1. otherwise clean GaN(10-10) having one scandium atom in the nearest like top site not bonded to the site, reaction CH3* + H* → CH4(g) (recombinative desorption) at two bonded surface atoms (Ga-CH3 and N-H), surface supercell of 1.32 nm²: transition-state theory on RPBE//r2SCAN+rVV10 (remark: r2SCAN+rVV10 missed its lab check on barriers) log10 of the rate constant of crossing the barrier in s⁻¹ (700 °C) 1.5, log10 of the rate constant of crossing the barrier in s⁻¹ (900 °C) 3.5, log10 of the rate constant of crossing the barrier in s⁻¹ (1100 °C) 4.9
2. exchange reaction SnCl4(g) + SiH(CH3)3(g) → SnHCl3(g) + SiCl(CH3)3(g): CCSD(T)//ωB97X-D3(BJ) (remark: not checked against measurements) reaction enthalpy at 298 K -41.4 kJ/mol
3. pristine GaAs (110) facet, surface Ga atom (bonded to 3 As, and to C of the adsorbate; 0.2 Å below the adsorbate-free surface's top heavy atom) beside intact adsorbed AlEt3, at a coverage of 0.74/nm²: PBEsol ΔSCF on r2SCAN+rVV10 geometries (remark: its lab check passed, but had no case like this; partly dissociated, with a bond stretched by over 18%) core-level Ga 2p3/2 binding-energy shift (relative to the substrate's own line) -0.39 eV
4. In-Ga-Zn oxide (amorphous, 2:1:3 metal atomic ratio), O atom (of a hydroxyl; neighbours Zn at 1.95 Å (which has 4 O), Zn at 2.03 Å (5 O), In at 2.40 Å (5 O); H at 0.970 Å; 0.97 Å from the defect) at interstitial H (charge -1; as a hydroxyl; nearest metals Zn at 2.5 Å, Zn at 2.5 Å, In at 2.7 Å, Ga at 2.7 Å and Zn at 3.2 Å): DFT (r2SCAN) (remark: not checked against measurements; a learned potential made the glass; it may ionize in a larger cell; metals trap two of the electrons, and in HSE06 such forms are almost never as stable as charge +1; without the cell's charged background, about 0.2 eV higher per unit of positive charge; with the core hole its sign may differ) initial-state O 1s binding-energy shift (relative to its element's mean in the defect-free film) 1.21 eV, initial-state O 1s binding-energy shift (relative to the same atom without the defect) 1.54 eV
5. ferroelectric o-phase (Pca21) Hf0.5Zr0.5O2 (001) layer between two grounded Ti-terminated TiN (111) contacts, 8 cation planes thick, ordered alloy, rock-salt TiN strained to fit the film, abrupt single-domain model, polarization counted from cubic fluorite, polarized from bottom to top, with one O vacancy between cation planes 2 and 3 from the bottom, on a site that is fourfold in the bulk, one per 79 Å², neutral cell: LDA on r2SCAN+rVV10 geometries (remark: not checked against measurements; the film became distorted at an interface) vacancy formation energy (relative to O2 at 0 K, uncorrected) 6.59 eV
6. a P vacancy near the interface of HfO2 on In-terminated InP(001), 2.0 Å into the InP from interface 2, the lower cation-terminated (001) face of InP against HfO2, at a site bonded to 4 In: hybrid DFT (HSE06) (remark: one site in one model; a metastable level; this method missed its lab check) vertical level above valence band of InP (charge +3 to +2) 1.18 eV, relaxation energy after the vertical transition (charge +3 to +2) 0.55 eV, vertical level above valence band of InP (charge +2 to +3) -0.02 eV, relaxation energy after the vertical transition (charge +2 to +3) 0.65 eV, mass-weighted displacement ΔQ between the charge states (+3/+2) 7.6 amu^½ Å
7. tellurobismuthite (Bi2Te3), erbium replacing bismuth: hybrid DFT (HSE06) (remark: this method missed its lab check) only stable charge 0.00 e
8. initially clean ZrN(100) with 2.4 nm⁻² of N replaced, each by 3 Cl, cell area 0.84 nm²: r2SCAN+rVV10 mean Bader charge before the modification (surface Zr bonded to 2 Cl of the added atoms) 1.99 e, mean Bader charge after the modification (surface Zr bonded to 2 Cl of the added atoms) 1.86 e, mean length of the intact back bonds to N before the modification (surface Zr bonded to 2 Cl of the added atoms) 2.258 Å, mean length of the intact back bonds to N after the modification (surface Zr bonded to 2 Cl of the added atoms) 2.270 Å
9. α-O2Te, gadolinium replacing tellurium: hybrid DFT (HSE06) distance from the Gd atom to its nearest neighbour, O (charge +3) 2.25 Å, displacement of the Gd atom from the lattice site (charge +3) 0.93 Å, distance from the Gd atom to its nearest neighbour, O (charge +2) 2.28 Å, displacement of the Gd atom from the lattice site (charge +2) 0.93 Å, distance from the Gd atom to its nearest neighbour, O (charge +1) 2.25 Å, displacement of the Gd atom from the lattice site (charge +1) 0.63 Å
10. β-Ga2O3, rhenium replacing gallium, +4 charge state, on the gallium site with 4 oxygen neighbors between 1.84 and 1.87 Å: DFT (r2SCAN) (remark: such values missed their lab check) initial-state O 1s binding-energy shift from the perfect crystal (mean over 2 atoms 3.4 Å from the defect's centre) 1.29 eV
11. RuTi (Pm-3m), gallium diffusion via vacancies, occupying the Ru lattice site, associated with a missing Ru atom: PBEsol on r2SCAN geometries (remark: the same calculation in r2SCAN missed its lab check; an upper bound) activation energy of diffusion at a fixed vacancy concentration 4.06 eV
12. TaBr adsorbed on Al-terminated Al3Ta(110) precovered with 9.3 C per nm², 1.4 nm² cell: rev-vdW-DF2 (remark: the surface itself rearranges; an adsorbed state may be short-lived; the layer has a lower arrangement that the search missed; the search may have missed a lower arrangement of the layer; may include a further rebuilding of the surface) shortest bond from adsorbate Ta to surface Al 2.89 Å, shortest bond from adsorbate Ta to surface Ta 2.94 Å, Ta-Br bond length within the adsorbate 2.50 Å
13. bare Cu2O(111), surface Cu atom (bonded to 2 H and O, and to Si of the adsorbate; 0.3 Å below the adsorbate-free surface's top heavy atom) beside reacted SiH2(NEt2)2 (split into C8H21N2Si (on Cu and O) and H (on Cu)), coverage 0.81 per nm²: HSE06 ΔSCF on r2SCAN+rVV10 geometries (remark: its lab check passed, but had no case like this; another termination may be more stable; the surface is metastable, as it has a lower form; includes a rearrangement of the slab; other products may be lower; less sure for a transition metal in a compound) core-level Cu 2p3/2 binding-energy shift (relative to the substrate's own line) 0.77 eV
14. adsorbate-free RuO2(110), ordered monolayer of the phosphonic acid C8H19O3P (R-PO(OH)2 → RPO3H* + H*, R = octyl, H* on a surface anion), coverage 3.4 molecules nm⁻², 2 per surface cell: r2SCAN+rVV10 on rev-vdW-DF2 geometries (remark: this kind of calculation missed its lab check; r2SCAN+rVV10's magnetism here may be an artefact; such changes were mostly too negative; without spin, though the layer may be magnetic) change in work function on coating -0.20 eV
15. HfO4Zr (Pc), pair made of magnesium replacing hafnium and strontium replacing hafnium, polar orthorhombic phase, Hf and Zr in alternate (001) planes, charge -1, spin 1/2, about C1 symmetry, nucleus: Hf with 7 O at 2.05 to 2.27 Å, 4.56 Å from the atom with the most spin: hybrid DFT (HSE06) (remark: this charge is never the stable one; the isotropic part lacks core polarization) principal ¹⁷⁷Hf hyperfine value (smallest in size) 0.43 MHz, principal ¹⁷⁷Hf hyperfine value (middle in size) 0.45 MHz, principal ¹⁷⁷Hf hyperfine value (largest in size) 1.04 MHz
16. amorphous gallium zinc oxide with an atomic Ga:Zn ratio of 1:2, O atom (bonded to 1 Ga and 2 Zn; to 1 Ga and 3 Zn without the defect; 3.02 Å from the defect) at an O vacancy holding one H (charge -1; as H on metal; the missing O was bonded to 1 Ga and 3 Zn; nearest metals Zn at 1.8 Å, Zn at 1.9 Å, Zn at 1.9 Å, Ga at 2.3 Å and Zn at 3.2 Å): LAK on r2SCAN geometries (remark: such values missed their lab check; a learned potential made the glass; metals trap two of the electrons, and in HSE06 such forms are almost never as stable as charge +1) quadrupole coupling C_Q of ¹⁷O 4.03 MHz
17. MoP (P-6m2), B_i migration, highest saddle point on the [001] migration path, B adjacent to 3 Mo and 3 P: DFT (r2SCAN) Bader charge of B -0.22 e, Bader volume of B 7.2 Å³
18. HfO2 in the amorphous state, reaction Hf-O + H2S → Hf-SH + H-O of one molecule with one Hf-O bond, after reaction at a single typical 2.48 Å bond, target Hf originally 7-fold coordinated by O, leaving O 3-fold by Hf at 96° and 138° to the bond: r2SCAN+rVV10 (remark: a learned potential made the glass; other bonds change too; the molecule falls apart with no barrier; the attacked bond doesn't fully break) Bader charge of the attacked Hf 2.58 e, Bader charge of the leaving O -1.34 e, Bader charge of the molecule's S -0.63 e, Bader charge of the transferred H 0.60 e
19. CO2 adsorbed on Rh(211) with a precoverage of 9.4 CO nm⁻², A = 1.07 nm²: rev-vdW-DF2 (remark: this method missed its lab check on clean surfaces) adsorption energy (negative if bound) -0.19 eV
20. aqueous-phase reaction of HF2⁻ and NH4⁺ with the silicon cluster model SiHF2-SiH3 that breaks the Si–Si bond, with 3 extra water molecules treated explicitly, 1 mol L⁻¹ preassembled etchant, via an associative pathway: r2SCAN-D4/SMD//B3LYP-D4 (remark: this method missed its lab check) Gibbs energy of the third intermediate relative to the separated reactants (with the bond broken and a new group on the center, 25 °C) 25.8 kJ/mol, Gibbs energy of the product complex relative to the separated reactants (25 °C) -135.3 kJ/mol
21. β-Si3N4(0001) with 6.0 NH2 and 6.0 NH per nm², reaction N-H* + YCp3 → N-Y(C5H5)2* + CpH (first ligand exchange), 1.50 nm² cell: transition-state theory on rev-vdW-DF2//r2SCAN+rVV10 (remark: r2SCAN+rVV10 missed its lab check on barriers) log10 of the rate constant of crossing the barrier in s⁻¹ (from the adsorbed state, 100 °C) -7.8, log10 of the rate constant of crossing the barrier in s⁻¹ (from the adsorbed state, 200 °C) -3.5, log10 of the rate constant of crossing the barrier in s⁻¹ (from the adsorbed state, 300 °C) -0.7, log10 of the rate constant of crossing the barrier in s⁻¹ (from the adsorbed state, 400 °C) 1.2
22. NbSi2 (P6222), free-standing 1.62 nm thick (10-10) film, 23 atomic layers, both faces Si-terminated and cut 0.66 Å above the next Si layer, 300 K, current along [1-210]: PBEsol on rescaled r2SCAN geometries (remark: not checked against measurements) ballistic conductance per width (Fermi level shifted by -0.2 eV) 5.26 G₀/nm, ballistic conductance per width (Fermi level shifted by -0.1 eV) 4.68 G₀/nm, ballistic conductance per width (Fermi level shifted by +0.1 eV) 3.99 G₀/nm, ballistic conductance per width (Fermi level shifted by +0.2 eV) 4.60 G₀/nm
23. cubic Y2O3 (Ia-3), N on O's site next to Si on Y's site, charge -1, spin 1/2, on the Y site with 6 O at a mean 2.28 Å, about C1 symmetry, nucleus: Y with 6 O at 2.19 to 2.62 Å, with the most spin: DD-PBE0 on HSE06 geometries (remark: this charge is never the stable one) net spin on the atom (in its Voronoi cell) 0.232 electrons
24. wurtzite GaN (P63mc), In on Ga's site next to a vacancy of N, charge +3, atom: In with 3 N at 2.05 to 2.07 Å, part of the defect: DFT (r2SCAN) Bader charge of In (ground state) 1.40 e